compound  space group  case  experiment  theory  remark  result
CdInPSe  R3m  -  -  DFT (LDA)  -  V/N 25.8 A^3/atom
Lu4C2SSe  P-6m2  -  -  rVV10  -  density of electronic states g(E) within roughly 0.2 eV on either side of the Fermi level 0.057 states/eV per atom
Cs2AsNO6  Pmm2  -  -  DFT-r2SCAN  -  me* 0.90 m_0
TiAs2O6Cl2  P-3  -  -  rVV10  doubtful  harmonic average of the effective mass of holes over crystal directions 3.285 m_0
Ru2Al3  I4/mmm, tetragonal  ε_biax = -3% in the (110) plane  -  DFT-PBEsol  without LO-TO splitting  highest optical phonon frequency at Γ 449 1/cm
Li2BeSi  F-43m, cubic  -  -  DFT (LDA)  doubtful: the gap is so narrow that the bands may be inverted  me* 0.41 m_0
Mg3Zn5S5Se3  P3m1, trigonal  -  -  r2SCAN0  -  computed direct band gap 3.690 eV
η-Ti3N2  R-3m  at 20 GPa  -  DFT-r2SCAN  -  a-axis lattice constant 2.918 Å; cell parameter along the c axis 20.99 Å; D_calc 5.522 g cm⁻³; ⟨dNN⟩ 2.051 Å; distance from nitrogen to the closest atom in its first coordination shell 2.045 Å; longest N bond length in the first coordination shell 2.076 Å
Cs2ThSnS4  P2/m, monoclinic  -  -  SevenNet-0 (machine-learned potential)  -  formation enthalpy -1.35 eV atom⁻¹
SrIn4  I4/mmm  on the lattice of KIn4  -  DFT-r2SCAN  without LO-TO splitting  highest optical phonon frequency at Γ 153 1/cm
MgGeO3  C2/m, monoclinic  -  MgGeO3 (ilmenite, R-3): bulk modulus 195 GPa (powder, isothermal, diamond anvil cell XRD)  PET-MAD-S 1.6 (machine-learned potential)  -  bulk elastic modulus 129 GPa
WMoSn  I4/mmm, tetragonal  ε_biax = -0.5% in the (001) plane  -  optB88-vdW  -  density of electronic states g(E) within roughly 0.2 eV on either side of the Fermi level 0.341 states/eV per atom